First-principles data

HfO₂ (polar orthorhombic, No. 29) doped with Y and P on 6.25% and 6.25% of the cation sites respectively (stress-free, one quasi-random Hf28Y2P2O64 cell) was studied in r2SCAN+rVV10, where its average low-frequency dielectric constant at constant strain equals 25.8, its low-frequency dielectric constant along [100], the long axis, at constant strain equals 19.7, its κ along b (static, fixed strain) equals 26.0 and its static k value along the polar c axis at fixed strain equals 31.7.

(Sr, Ta)-codoped t-Hf₀.₅Zr₀.₅O₂ (P42/nmc) with dopants on 3.12% and 6.25% of cation sites, respectively (stress-free, one quasi-random Zr15Hf14Ta2SrO64 cell) was studied in DFT (r2SCAN) (remark: the same calculation in r2SCAN+rVV10 missed its lab check; the tetragonal cell is distorted, and is tetragonal only on average), where its average low-frequency dielectric constant at constant strain equals 32.6, its smallest principal static relative permittivity, strain-clamped equals 23.5, its intermediate principal value of the clamped static dielectric tensor equals 35.9 and its highest principal static k value at fixed strain equals 38.3.

P21/c HfO₂ with 6.25% of the cations replaced by Ca and 6.25% by W (stress-free, one quasi-random Hf28Ca2W2O64 cell) was studied in DFT (r2SCAN), where its average low-frequency dielectric constant at constant strain equals 19.1, its smallest principal static relative permittivity, strain-clamped equals 15.5, its intermediate principal value of the clamped static dielectric tensor equals 20.2 and its highest principal static k value at fixed strain equals 21.5.

rock-salt ZnO with 1 Be for Zn in 16 formula units (stress-free, space group R3m, pseudocubic axes a ≤ b ≤ c, single domain at 0 K and fixed strain) was studied in r2SCAN+rVV10 with PBEsol's Born charges and ε∞ (remark: this method missed its lab check), where its mean static relative permittivity equals 21.9, its static κ along the a axis equals 21.9, its static permittivity in the b direction equals 21.9 and its static relative permittivity along the c axis equals 21.9.

tetragonal (P42/nmc) Hf0.5Zr0.5O2 with La on 9.38% of the cation sites and P on 9.38% of the cation sites (stress-free, one quasi-random Hf13Zr13La3P3O64 cell) was studied in DFT (LDA) (remark: the same calculation in r2SCAN+rVV10 missed its lab check; the tetragonal cell is distorted, and is tetragonal only on average), where its average low-frequency dielectric constant at constant strain equals 32.2, its smallest principal static relative permittivity, strain-clamped equals 27.7, its intermediate principal value of the clamped static dielectric tensor equals 29.5 and its highest principal static k value at fixed strain equals 39.4.

polar orthorhombic (Pca21) Hf0.5Zr0.5O2 with Al on 12.5% of the cation sites and Mo on 6.25% of the cation sites (stress-free, one quasi-random Hf13Zr13Al4Mo2O64 cell) was studied in DFT (LDA), where its average low-frequency dielectric constant at constant strain equals 27.0, its low-frequency dielectric constant along [100], the long axis, at constant strain equals 20.5, its κ along b (static, fixed strain) equals 30.0 and its static k value along the polar c axis at fixed strain equals 30.5.

(Ti, Li)-codoped rock-salt MgO (2 Ti and 4 Li replacing Mg, 16 formula units) (lowest arrangement found, stress-free, space group C2/m, pseudocubic axes a ≤ b ≤ c, single domain at 0 K and fixed strain) was studied in DFT (PBEsol) (remark: the same calculation in r2SCAN+rVV10 missed its lab check; r2SCAN+rVV10 misses the rise in permittivity seen in real (Be,Mg)O films), where its mean static relative permittivity equals 15.7, its static κ along the a axis equals 15.3, its static permittivity in the b direction equals 15.3 and its static relative permittivity along the c axis equals 16.5.

Within r2SCAN+rVV10 with PBEsol's Born charges and ε∞, perovskite NaTaO3 ((111) film at 0% biaxial strain, space group P21/c, pseudocubic axes a ≤ b ≤ c, single domain at 0 K and fixed strain) (remark: this method missed its lab check; functionals give different space groups; its force constants are noisier than usual; the soft mode is very sensitive to the pseudopotentials) is found to have a mean static relative permittivity of 134, an out-of-plane static dielectric constant of 129, a static κ along the a axis of 115, a static permittivity in the b direction of 115 and a static relative permittivity along the c axis of 173.

(Y, P) co-doped anatase TiO₂ (1 Y_Ti + 1 P_Ti in 16 f.u.) (lowest arrangement found, stress-free, space group Pm, the ideal anatase cell's axes a ≤ b, single domain at 0 K and fixed strain) was studied in DFT (PBEsol) (remark: the same calculation in r2SCAN+rVV10 missed its lab check; the cell is polar, so this may be a frozen ferroelectric's response), where its mean static relative permittivity equals 56.2, its static κ along the a axis equals 88.3, its static permittivity in the b direction equals 55.4 and its static relative permittivity along the c axis equals 24.8.

vacancy-compensated Ga-doped ZrO₂ (monoclinic, P21/c) with 12.5% Ga on cation sites and 3.12% vacancies on O sites (clamped to the polar phase's (111) plane at 0% biaxial strain, in its own lowest orientation, one quasi-random Zr28Ga4O62 cell) was studied in DFT (PBEsol) (remark: not checked against measurements), where its average low-frequency dielectric constant at constant strain equals 25.5, its low-frequency clamped dielectric constant normal to the film, long axis at about 55° and twofold axis at about 55° to the normal, normal within its acute angle equals 22.1, its mean high-frequency relative permittivity equals 5.12, its smallest principal static relative permittivity, strain-clamped equals 18.0, its intermediate principal value of the clamped static dielectric tensor equals 23.6 and its highest principal static k value at fixed strain equals 34.9.

Within DFT (r2SCAN), N-doped Pca2₁ Hf₀.₅Zr₀.₅O₂ with N substituting on 3.12% of the anion sublattice and compensating O vacancies on 1.56% of O sites ((111) film at 0% biaxial strain, one quasi-random Hf16Zr16O61N2 cell) (remark: not checked against measurements) is found to have an average low-frequency dielectric constant at constant strain of 23.5, a static relative permittivity ε_r along the film normal at constant strain of 23.4, a mean high-frequency relative permittivity of 4.95, a low-frequency dielectric constant along [100], the long axis, at constant strain of 20.7, a κ along b (static, fixed strain) of 24.8 and a static k value along the polar c axis at fixed strain of 24.9.